Simulation summary

Pt3S2Se4 (C2/m), neutral Pt vacancy (next to 1 S and 5 Se), 27-atom cell | r²SCAN+rVV10 (remark: doubtful: the cell, or its vacuum, may be too small for this result) | mean density of states in a window of roughly ±0.4 eV centred on E$_{F}$: 0.168 states/eV per atom
Ag$_{3}$Li (Fm$\bar{3}$m) | DFT-PBEsol | mean density of states in a window of roughly ±0.4 eV centred on E$_{F}$: 0.286 states/eV per atom
Ni$_{7}$Pt (C2/m), Pd$_{\mathrm{Ni}}$ center (site 4 of 4), doped with 14.3% palladium | DFT-PBE | mean density of states in a window of roughly ±0.4 eV centred on E$_{F}$: 1.491 states/eV per atom | spin polarisation near the Fermi level: -65.83 % | net μ$_{spin}$ per cell: 4.841 μ_B | maximum local spin moment: 0.771 μ_B
Ag$_{9}$BiGaIn (P3), neutral V$_{\mathrm{Ag}}$ center (next to 8 Ag, 1 Bi, 1 Ga and 2 In), 36 atoms per supercell | r²SCAN+D4 | mean density of states in a window of roughly ±0.4 eV centred on E$_{F}$: 0.309 states/eV per atom